vdW-DF2 predicts that tetragonal Pt4Pd4Mg (space group #139) (remark: doubtful: it includes the strain energy of another functional's geometry) has a formation energy of -0.17 eV per atom.
RPA@r2SCAN predicts that tetragonal SnCaTe2 (space group #123) has a formation energy of -1.05 eV per atom.
SevenNet-l3i5 (machine-learned potential) gives rhombohedral AlSc3Zn2O8 (space group #166) a formation energy of -2.80 eV per atom.
SevenNet-l3i5+D3(BJ) (machine-learned potential) predicts that monoclinic C8H18N2Se4 (space group #12) (remark: doubtful: it relaxed to a cell whose proportions differ from the given one's by over 8%) has a formation energy of -0.09 eV per atom.
vdW-DF2 predicts that rhombohedral Al4CdSb4Te (space group #160) (remark: doubtful: it includes the strain energy of another functional's geometry) has a formation energy of -0.32 eV per atom.
optPBE-vdW gives orthorhombic NiCo3MoSi7 (space group #25) a formation energy of -0.29 eV per atom.
r2SCAN meta-GGA predicts that orthorhombic AlCu5Nb2 (space group #47) has a formation energy of 0.16 eV per atom.
HSE06 hybrid DFT predicts that Hf3Au (space group P4/mmm) (remark: doubtful: it includes the strain energy of another functional's geometry) has a formation energy of -0.28 eV per atom.
DFT (PBEsol) predicts that trigonal Cu2C2N2SeO (space group #156) has a formation energy of 0.14 eV per atom.
r2SCAN meta-GGA predicts that orthorhombic AlInNSb (space group #26) has a formation energy of -0.26 eV per atom.
vdW-DF-cx predicts that trigonal Sn2TiSc3N2 (space group #156) (remark: doubtful: it includes the strain energy of another functional's geometry) has a formation energy of -1.40 eV per atom.
r2SCAN meta-GGA gives monoclinic ordered InSb0.6As0.4 (space group #5) a formation energy of -0.29 eV per atom.